Simulation summary

According to r2SCAN+rVV10, La3GaTe6 (Cmc21, no. 36) has a nearest-neighbour bond length d(Ga–Te) of 2.62 Å and a nearest-neighbour bond length d(La–Te) of 3.14 Å.
At the r2SCAN level, Zr2Cu3 (P4/nmm, no. 129) shows a L* value of 79, a CIE a* of -1, a CIELAB b* (+ yellow, − blue) of 2 and a metric chroma C*ab of 2.
According to r2SCAN+U, ZnCoGe2O6 (P-1, no. 2) has a single-crystal elastic constant C45 of 1.6 GPa, a single-crystal elastic constant C46 of 3.3 GPa and a single-crystal elastic constant C56 of -9.7 GPa.
Measurements on NdB4 (P4/mbm) find a density of 5.83 g/cm³ (tetragonal, theoretical density from lattice). At the r2SCAN level, NdB4 (P4/mbm, no. 127) shows a shear modulus of 160 GPa, a tensile modulus of 371 GPa, a Poisson's coefficient ν of 0.16, a crystallographic density Dx of 5.77 g cm⁻³, a bulk modulus of 180 GPa and a universal elastic anisotropy (AU) of 0.11.
At the r2SCAN level, YAu2Zn (Fm-3m) shows an enthalpy of formation of -0.66 eV atom⁻¹.
According to r2SCAN+rVV10, PdSiSe3 (C2/m) has a K0 of 26 GPa.
At the r2SCAN level, Ba2LaAg5S6 (C2/m, no. 12) shows an energy offset between the first and second valence bands of 0.23 eV.
According to r2SCAN shifted to the HSE06 gap, Sr4MgRe2O12 (R-3m, no. 166) has a real part of the refractive index at 589 nm with the electric field perpendicular to c of 2.37 and a refractive index nc at 589 nm of 2.35.
According to r2SCAN, CuMgGe2O6 (C2/c, no. 15) has a single-crystal elastic constant C11 of 201 GPa, a single-crystal elastic constant C12 of 71.8 GPa, a single-crystal elastic constant C13 of 59.5 GPa, a single-crystal elastic constant C22 of 171 GPa, a single-crystal elastic constant C23 of 94.1 GPa and a single-crystal elastic constant C33 of 257 GPa.
According to r2SCAN, Sc3Ag2Zn9 (Immm) has a Drude plasma energy ħΩ_p of 4.01 eV, a Fermi velocity vF (rms) of 4.64 ×10⁵ m/s, a product of electrical resistivity ρ and carrier mean free path λ of 15.6 ×10⁻¹⁶ Ω m², a min. plasma freq. of 3.24 eV, a maximum plasma frequency of 4.80 eV and a resistivity scaling figure of merit ρλ for the best axis of 11.8 ×10⁻¹⁶ Ω m².
According to r2SCAN, Bi2ZnSnO6 (P21/c, no. 14) has a modulus of the zinc nuclear quadrupole coupling e²Qq/h of 6.72 MHz, a maximum zinc nuclear quadrupole resonance (NQR) frequency of 1.86 MHz, a main component Vzz of the EFG tensor at Sn of 2.26 ×10²¹ V/m² and a quadrupole asymmetry parameter for tin of 0.68.
At the r2SCAN level, MgSO3 (P21/c, no. 14) shows a main component Vzz of the EFG tensor at Mg of 1.67 ×10²¹ V/m², a quadrupole asymmetry parameter for magnesium of 0.55, a modulus of the magnesium nuclear quadrupole coupling e²Qq/h of 8.04 MHz, a maximum magnesium nuclear quadrupole resonance (NQR) frequency of 2.29 MHz, a main component Vzz of the EFG tensor at S of -21.8 ×10²¹ V/m² and a quadrupole asymmetry parameter for sulfur of 0.04.
According to r2SCAN, A-type Lu2O3 (P-3m1, no. 164) has an energy offset between the first and second valence bands of 0.35 eV.
At the r2SCAN level, Pd6Pt2Au3 (P-1, no. 2) shows a Drude plasma energy ħΩ_p of 4.27 eV, a Fermi velocity vF (rms) of 3.39 ×10⁵ m/s, a product of electrical resistivity ρ and carrier mean free path λ of 12.1 ×10⁻¹⁶ Ω m², a min. plasma freq. of 4.07 eV, a maximum plasma frequency of 4.54 eV and a resistivity scaling figure of merit ρλ for the best axis of 11.6 ×10⁻¹⁶ Ω m².
At the r2SCAN level, NaTlOsF6 (P312, no. 149) shows an energy above the ground-state hull of 47 meV atom⁻¹, a cohesive energy Ec of 4.03 eV atom⁻¹, a crystallographic density Dx of 5.36 g cm⁻³ and a ΔEf with SOC of -2.178 eV atom⁻¹.
According to r2SCAN, MgCu5 (C2/m, no. 12) has a main component Vzz of the EFG tensor at Mg of -0.19 ×10²¹ V/m², a quadrupole asymmetry parameter for magnesium of 0.58, a modulus of the magnesium nuclear quadrupole coupling e²Qq/h of 0.915 MHz and a maximum magnesium nuclear quadrupole resonance (NQR) frequency of 0.259 MHz.